Within GGA-PBE, tetragonal Li2MnFeO4 [I-4m2] (uniaxial [110] strain of -2%) is found to have a mean lateral strain ε_lat of 0.450 %.
Within r²SCAN, tetragonal Si2CGe [P-4m2] (uniaxial [110] strain of -1%) is found to have a mean lateral strain ε_lat of 0.255 %.
Within GGA-PBE, YScN2 [P3m1] (+3% uniaxial strain along [0001]) is found to have a mean lateral strain ε_lat of -0.506 %.
Within GGA-PBEsol, Sn3GeTe4 [R3m] (-3.6% uniaxial strain along [11-20]) is found to have a mean lateral strain ε_lat of 1.260 %.
trigonal YGe2SbTe5 [P3m1] (uniaxial [0001] strain of +2.4%) was studied in rev-vdW-DF2, where its mean lateral strain ε_lat equals -0.565 %.
rhombohedral HgZnSeTe [R3m] (uniaxial [0001] strain of -1%) was studied in GGA-PBE, where its mean lateral strain ε_lat equals 0.271 %.
Within GGA-PBEsol, HgZn3S3Se [P3m1] (+3% uniaxial strain along [1-100]) is found to have a mean lateral strain ε_lat of -0.910 %.
Within rVV10, trigonal Ge2InSbTe5 [P3m1] (uniaxial [1-100] strain of -3%) is found to have a mean lateral strain ε_lat of 1.122 %.